Calculated properties

iron boride Fe<sub>3</sub>B<sub>2</sub> (P4/mbm, #127) | r2SCAN meta-GGA | bulk modulus B<sub>0</sub>: 233 GPa
inverse Heusler CoMn<sub>2</sub>Si (F-43m, #216) | r2SCAN meta-GGA | bulk modulus B<sub>0</sub>: 168 GPa